Within HSE06 ΔSCF on r2SCAN+rVV10 geometries, a surface Al atom (bonded to 3 O, and to O of the adsorbate; 0.5 Å above the adsorbate-free surface's top heavy atom) beside reacted acetic acid (split into C2H3O2 (on Al) and H (on O)) on bare α-Al2O3(0001) (coverage 0.73 per nm²) (remark: its calibration, in a metal, may not carry over; other products may be lower) is found to have a core-level Al 2p3/2 binding energy (from the vacuum level of the adsorbate-free surface, calibrated to one measured line) of 78.73 eV.